Simulation summary

When the process CrCl2(g) + e⁻ → CrCl(g) + Cl⁺(g) + 2e⁻ is calculated with PBE0-D3(BJ)//ωB97X-D3(BJ) (remark: not checked against measurements), the thermodynamic threshold (T = 0 K) is 16.72 eV.

We ran CCSD(T)//ωB97X-D3(BJ) on the gas-phase dissociative electron attachment e⁻ + Nb(O)Me → NbO⁻ + CH3 (remark: not checked against measurements; some of this molecule's thresholds have a large triples correction) and found that its thermodynamic threshold (T = 0 K) is 1.28 eV.

When the gas-phase dissociative electron attachment e⁻ + i-C3F7OCH3 → (CF3)2CFOCH2⁻ (rearranged) + H (parent molecule: heptafluoroisopropyl methyl ether) is calculated with r2SCAN-D4//ωB97X-D3(BJ) (remark: not checked against measurements), the thermodynamic threshold (T = 0 K) is 1.46 eV.

When the gas-phase dissociative ionization e⁻ + BMe2(PH3) → BMe(PH3)⁺ (rearranged) + CH3 + 2 e⁻ is calculated with CCSD(T)//ωB97X-D3(BJ) (remark: not checked against measurements; a structure keeps a stray imaginary mode), the thermodynamic threshold (T = 0 K) is 9.65 eV.

We ran CCSD(T)//ωB97X-D3(BJ) on the gas-phase dissociative ionization e⁻ + BCl(NH2)2 → B(NH2)2 + Cl⁺ + 2 e⁻ (remark: not checked against measurements) and found that its thermodynamic threshold (T = 0 K) is 18.19 eV.

When the gas-phase dissociative ionization e⁻ + GeCl3(OMe) → GeCl3⁺ + OCH3 + 2 e⁻ is calculated with r2SCAN-D4//ωB97X-D3(BJ) (remark: not checked against measurements), the thermodynamic threshold (T = 0 K) is 11.94 eV.

When the gas-phase dissociative ionization e⁻ + SiF4(NMe3) → SiF4 + NMe3⁺ + 2 e⁻ is calculated with r2SCAN-D4//ωB97X-D3(BJ) (remark: not checked against measurements), the thermodynamic threshold (T = 0 K) is 8.00 eV.

When the gas-phase ion-pair formation e⁻ + SnCl3(NHMe) → SnCl2(NHMe)⁺ + Cl⁻ + e⁻ is calculated with PBE0-D3(BJ)//ωB97X-D3(BJ) (remark: not checked against measurements), the thermodynamic threshold (T = 0 K) is 7.82 eV.

We ran CCSD(T)//ωB97X-D3(BJ) on the gas-phase dissociative ionization e⁻ + TiMe2 → TiMe⁺ + CH3 + 2 e⁻ (remark: not checked against measurements) and found that its thermodynamic threshold (T = 0 K) is 9.19 eV.

When the gas-phase dissociative electron attachment e⁻ + BiF5 → BiF4⁻ + F is calculated with r2SCAN-D4//ωB97X-D3(BJ) (remark: not checked against measurements), the thermodynamic threshold (T = 0 K) is -2.52 eV.

We ran B2GP-PLYP-D3(BJ)//ωB97X-D3(BJ) on the OH⁺ + ZrCl2(OH) + 2e⁻ fragmentation channel of gas-phase ZrCl2(OH)2 under electron impact (remark: not checked against measurements) and found that its thermodynamic threshold (T = 0 K) is 18.35 eV.

We ran r2SCAN-D4//ωB97X-D3(BJ) on the gas-phase ion-pair formation e⁻ + BH3(NMe3) → BH2(NMe3)⁺ + H⁻ + e⁻ (remark: not checked against measurements) and found that its thermodynamic threshold (T = 0 K) is 8.79 eV.